Simulation summary

[r²SCAN] Sr3Ga3Ge2TaO14 (P321), (20-21) slab: surface energy = 1.23 J/m2
[r²SCANh] Ag7CuZn16Ga8S32 (I-42m): average volume per atom = 20.3 Å^3/atom
[r²SCAN] BaSr4Au2O8 (I4/mmm): E_form = -2.19 eV atom⁻¹
[r²SCAN] TiRhSi (Pnma): calculated density = 6.91 g/cc, E_compound − E_competing phases = -87 meV atom⁻¹, cohesion energy = 5.96 eV atom⁻¹, electronic DOS g(E_F) = 0.84 per eV per atom
[the study of a defect (r²SCAN+rVV10, along one configuration coordinate)] Ag2CdSnSe2S2 (C2), Sb on Sn's site: defect emission linewidth (FWHM) at T = 300 K = 0.31 eV, HR factor of the defect = 11.9
[r²SCAN+rVV10] AgInSeS (I2_12_12_1): average volume per atom = 25.7 Å^3/atom
[r²SCAN] Ge2Te3 (P-31m): average volume per atom = 30.8 Å^3/atom
[r²SCAN, against HSE06's band edges] CdZnSi2As4 (I-4), Ge on As's site: donor ionisation energy (E_C − E_D) = 1.65 eV, acceptor ionization energy = 0.53 eV, ionization energy of the deepest defect level, measured from the nearer band edge = 0.53 eV
[r²SCAN+rVV10] Ag4Sn3Se8 (R-3m), (10-14) slab: work function = 5.49 eV
[r²SCAN] Rb2Ti6O13 (C2/m): calculated minimum direct energy gap = 3.29 eV
[the study of doping limits (r²SCAN+rVV10, against HSE06's band edges)] AgMg2GaSe4 (I-42m): depth of the n-type pinning level below the bottom of the conduction band = 0.61 eV, p-type dopability limit above the valence band edge = 0.71 eV
[r²SCAN] SrHf15Si16 (Cm): E_form = -0.76 eV atom⁻¹
[r²SCAN] CaRh4Zn8 (I4/mmm), nonmagnetic calculation: calculated density = 8.06 g/cc, cohesion energy = 3.17 eV atom⁻¹, electronic DOS g(E_F) = 0.322 per eV per atom
[r²SCAN] TbPdSn (P-62m) (remark: 4f moments left out): magnetic moment per atom = 0.00 μ_B/atom
[r²SCAN, against HSE06's band edges] Cu3In2GaSe6 (C2), Rh_Cu: donor ionisation energy (E_C − E_D) = 0.31 eV, ionization energy of the deepest defect level, measured from the nearer band edge = 0.31 eV, defect-related photoluminescence (PL) peak energy = 0.49 eV, defect capture barrier E_b (classical) = 0.40 eV
[r²SCAN] V5Se4 (I4/m), nonmagnetic calculation: average volume per atom = 17.0 Å^3/atom
[HSE06 with spin-orbit coupling where it matters, averaged at 300 K, over all directions] wurtzstannite copper zinc tin sulfide: HSE06 mean hole effective mass m_h* = 0.91 m₀
[r²SCAN] FeGe53 (F-43m): magnetic moment per atom = 0.00 μ_B/atom
[r²SCAN with independent particles and HSE06's gap] CsTlO (C2/m), gap: HSE06, wavelength: 589, thickness: 500: spread of the absorption onset energy E_onset between polarisations = 0.34 eV, α at λ = 589 nm = 0.00 per μm, photovoltaic efficiency limit for an absorber thickness of 500 nm = 8.1 %, ε_∞ (IPA) = 4.72
[r²SCAN+rVV10] Ca3CuAg (P2_1/m): compression modulus = 33 GPa
[r²SCAN] Ti3PtC2 (P6_3/mmc), (0001) slab: surface energy = 2.03 J/m2
[MS2] La4Ni3Rh (Pmm2): average volume per atom = 22.2 Å^3/atom
[GGA-PBEsol] Zr6Pd7Al16 (Fm-3m), (211) slab: surface energy = 1.91 J/m2
[r²SCAN] Zr4N5 (I4/m), (310) slab: adsorption energy of the undissociated H2 molecule with the r²SCAN meta-GGA = -0.14 eV
[r²SCAN] Rb2LiGaF6 (Fm-3m), (111) surface: ionisation energy I at the semilocal level = 7.41 eV, semilocal EA = -0.01 eV
[r²SCAN+rVV10] half-Heusler MgPdSb (F-43m): calculated density = 6.80 g/cc, cohesion energy = 3.67 eV atom⁻¹, electronic DOS g(E_F) = 0.399 per eV per atom
[HSE] SnV4O12 (C2): calculated bandgap energy = 4.37 eV
[r²SCAN+U, scaled to measurement] SrCa2F6 (I4/mmm): Mn²⁺ luminescence energy from r2SCAN+U = 2.36 eV
[r²SCAN] SmInS3 (Pnma) (remark: 4f moments left out): magnetic moment per atom = 0.00 μ_B/atom
[r²SCAN] La6AlSi2 (Immm): calculated density = 5.50 g/cc, E_compound − E_competing phases = 20 meV atom⁻¹, cohesion energy = 4.55 eV atom⁻¹, electronic DOS g(E_F) = 0.80 per eV per atom
[r²SCAN] ScAu2 (I4/mmm): lowest formation energy of an A_B + B_A antisite defect pair = 3.21 eV
[DD-RSH-CAM with spin-orbit coupling] ilmenite-type MgSnO3 (R-3): calculated excess of the smallest direct bandgap over the fundamental bandgap at the DD-RSH-CAM level = 0.22 eV